Computed values

single adatom of Cu on Ru(0001) with one quarter of its top-layer sites taken by Mg
functional: PBEsol
remark: the added element's arrangement is assumed
shortest distance to an Ru atom at the transition state of the lowest-barrier hop: 2.32 Å
z_TS − z_top(clean) for the lowest-barrier hop: 1.53 Å
net atomic charge from Bader analysis at the saddle of the easiest hop: -0.17 e
unsigned Hirshfeld spin moment of the adatom in the transition state for the easiest hop: 0.00 μB

Cu monomer on bare RuAl(110)
functional: rev-vdW-DF2
shortest distance to an Ru atom at the transition state of the lowest-barrier hop: 2.41 Å
z_TS − z_top(clean) for the lowest-barrier hop: 1.94 Å
net atomic charge from Bader analysis at the saddle of the easiest hop: -0.25 e
unsigned Hirshfeld spin moment of the adatom in the transition state for the easiest hop: 0.00 μB

individual molybdenum adatom on a two-monolayer pseudomorphic ruthenium film on Ir(111)
functional: r2SCAN+rVV10
remark: the program warned about an electronic state; the added element's arrangement is assumed
shortest distance to an Ru atom at the transition state of the lowest-barrier hop: 2.26 Å
z_TS − z_top(clean) for the lowest-barrier hop: 1.67 Å
net atomic charge from Bader analysis at the saddle of the easiest hop: 0.49 e
unsigned Hirshfeld spin moment of the adatom in the transition state for the easiest hop: 0.00 μB